We ran HSE06 on Al on Zn's site next to interstitial F in InGaZnO4 (space group P2/m) (an ordered alloy) and found that its net spin moment (charge 0) is 0 μB.
When C on Si's site in β-Si3N4 (space group P63/m) is calculated with HSE06, the net spin moment (charge +1) is 1 μB, the net spin moment (charge 0) is 0 μB and the net spin moment (charge -2) is 0 μB.
We ran HSE06 on the W-La pair (WHf–LaHf) in monoclinic hafnium dioxide and found that its net spin moment (charge +2) is 1 μB, its net spin moment (charge +1) is 0 μB, its net spin moment (charge 0) is 1 μB, its net spin moment (charge -1) is 2 μB and its net spin moment (charge -2) is 3 μB.
When C on O's site next to C on O's site in bixbyite In2O3 (space group Ia-3) is calculated with HSE06 (remark: C_O–C_O(+6) may not be converged; a level of C_O–C_O may be missing), the net spin moment (charge +6) is 0 μB.
We ran HSE06 on Bi on Si's site next to Pt on Si's site in diamond cubic Si (space group Fd-3m) (remark: another spin is within 0.1 eV) and found that its net spin moment (charge +1) is 0 μB and its net spin moment (charge 0) is 1 μB.
When Sc on Hf's site next to Y on Hf's site in HfZrO4 (space group Pc) (an ordered alloy) is calculated with HSE06 (remark: the host may rearrange around Sc_Hf–Y_Hf(+2)), the net spin moment (charge +2) is 2 μB.
We ran HSE06 on the B-As pair (BGe–AsSi) in zinc blende Si₀.₅Ge₀.₅ (space group F4̄3m) (chemically ordered alloy) and found that its net spin moment (charge 0) is 0 μB.
When the N-Al pair (NO–AlGe) in rutile germanium oxide is calculated with HSE06, the net spin moment (charge -1) is 1 μB and the net spin moment (charge -2) is 0 μB.
When a F atom occupying an O lattice site (FO) in rutile titania is calculated with HSE06 (remark: sensitive to the host's soft mode), the net spin moment (charge +1) is 0 μB and the net spin moment (charge 0) is 1 μB.
When the vacancy-Be pair (VGa–BeGa) in α-gallium(III) nitride is calculated with HSE06 (remark: Be_Ga–v_Ga can rearrange into a lower defect; another spin is within 0.1 eV), the net spin moment (charge -1) is 3 μB.
We ran HSE06 on the vacancy-As pair (VTe–AsTe) in sphalerite-type cadmium(II) telluride and found that its net spin moment (charge +1) is 0 μB.
When Ga on Al's site next to interstitial O in α-Al2O3 (space group R-3c) is calculated with HSE06 (remark: some electrons of Ga_Al–O_i(-4) may be the host's own; Ga_Al–O_i(-4) may not be converged), the net spin moment (charge -4) is 0 μB.